Formula  Space group  Functional  Effective hole mass m_h* along the direction of smallest mass [m_e]  Effective hole mass m_h* along the direction of largest mass [m_e]  Hole density-of-states effective mass [m_e]  Splitting between the top two valence bands at the VBM [eV]  Minimum splitting between the top two valence bands near the VBM [eV]  Depth of the highest opposite-spin valence state below the valence band maximum [eV]
bismuthinite (Bi2S3)  Pnma  r²SCAN+D4  1.05  1.97  2.85  0.08  0.00  0.00